Computed values

YGa₂AlAs₄ [I4̄2m]
functional: PET-OMAD-S (machine-learned potential)
formation energy per atom: -0.42 eV per atom

Cd₅ZnSe₂Te₄ [P3m1]
functional: r²SCAN+SOC
formation energy per atom: -0.61 eV per atom

LuScNb₂O₈ [Cm]
functional: DFT-PBEsol
formation energy per atom: -3.13 eV per atom

CaMg₂Ag₃ [P4/mmm]
functional: DFT-r2SCAN
formation energy per atom: -0.21 eV per atom

Ba₆PtAg [Amm2]
functional: AM05
remark: doubtful: it includes the strain energy of another functional's geometry
formation energy per atom: -0.24 eV per atom

Ba₂CaZn₃O₃S₃ [R3]
functional: DFT-HSE06
formation energy per atom: -1.90 eV per atom

InAl6P7 [Imm2]
functional: DFT-HSE06
formation energy per atom: -0.67 eV per atom

HfZr₂Co₆Sn₃ [Immm]
functional: PET-OMat-S (machine-learned potential)
formation energy per atom: -0.40 eV per atom

AlZrCN [R3m]
functional: DFT (LDA)
remark: doubtful: it includes the strain energy of another functional's geometry
formation energy per atom: -0.96 eV per atom

Ta₃MoGeP₃ [Amm2]
functional: r²SCAN-L
remark: doubtful: it includes the strain energy of another functional's geometry
formation energy per atom: -0.64 eV per atom

HfNbSn [I4/mmm]
functional: DFT-r2SCAN
formation energy per atom: -0.35 eV per atom

TiNbSi₄ [F222]
functional: DFT-HSE06
formation energy per atom: -0.60 eV per atom

BaAgCuSi [R3m]
functional: r²SCAN+SOC
formation energy per atom: -0.22 eV per atom

Li₂TlSbO₄ [I4̄2m]
functional: r²SCAN+D4
formation energy per atom: -1.59 eV per atom

MgCrO₄ [I4₁/amd]
functional: mBEEF
remark: doubtful: it includes the strain energy of another functional's geometry
formation energy per atom: -2.16 eV per atom
expt.: MgCrO4 (phase not stated): formation enthalpy -318.3 kcal/mol

AlVO₄ [Cmcm]
functional: DFT (LDA)
remark: doubtful: it includes the strain energy of another functional's geometry
formation energy per atom: -2.93 eV per atom

W2Se3Te [P-6m2]
functional: r²SCAN+D3(BJ)
formation energy per atom: -0.46 eV per atom

KZrPO₅ [C2/c]
functional: DFT-HSE06
remark: doubtful: it includes the strain energy of another functional's geometry
formation energy per atom: -2.88 eV per atom

hR24-WB3 [R-3m]
functional: optB88-vdW
formation energy per atom: -0.28 eV per atom

Cd₅HgS₆ [P3m1]
functional: r²SCAN+D4
remark: doubtful: it includes the strain energy of another functional's geometry
formation energy per atom: -0.73 eV per atom

Rb2H2S [C2/c]
functional: PET-MAD-S 1.6 (machine-learned potential)
formation energy per atom: -0.73 eV per atom

TiSi₃C₄ [P4̄m2]
functional: DFT-r2SCAN
formation energy per atom: -0.26 eV per atom

La2AgC [R-3m]
functional: DFT-HSE06
formation energy per atom: -0.13 eV per atom

GaAlPSb [I2₁2₁2₁]
functional: DFT-HSE06
formation energy per atom: -0.37 eV per atom